Within r2SCAN+SOC, infinite-layer GdNiO2 (at p = 8 GPa) is found to have a computed band gap of 0.0 eV.

Within vdW-DF2, tetragonal Mo3Co4Ni5 [#123] (in the Fe3Co4Ni5 lattice) is found to have a computed band gap of 0.0 eV.

Within HISS, trigonal Hf3Zr2VN6 [#156] (ε_biax = +1% in the (0001) plane) is found to have a computed band gap of 0.0 eV.

Within DFT (LDA), hexagonal V4AuAlSi2 [#187] is found to have a computed band gap of 0.0 eV.

tetragonal Ti4TaC5 [#87] (in the Zr4TaC5 lattice) was studied in DFT-PBEsol, where its computed band gap equals 0.0 eV.

Within SCAN, tetragonal Y4AgZn [#123] is found to have a computed band gap of 0.0 eV.

Within DFT-PBEsol, monoclinic NbMoCr3C2 [#8] (ε_[001] = +1%, uniaxial) is found to have a computed band gap of 0.0 eV.

Within DFT-HSE06, Cu2AlInO4 [R-3m] (on the lattice of Cu2InGaO4) is found to have a computed band gap of 1.9 eV.

Within DD-RSH-CAM, trigonal Ga3Se2S [#156] (ε_biax = +1.5% in the (0001) plane) is found to have a computed band gap of 1.8 eV.

monoclinic Au2HgSiS3Se [#8] (in the Ag2HgSiS3Se lattice) was studied in DFT-r2SCAN, where its computed band gap equals 0.6 eV.

B4P3As [P3m1] (+3.6% shear strain between [11-20] and [1-100]) was studied in PBEsol+D3(BJ), where its computed band gap equals 0.4 eV.

Mn2CoAl [F-43m] (+1.5% biaxial strain in the (110) plane, other dimensions held) was studied in DFT-HSE06, where its computed band gap equals 0.0 eV.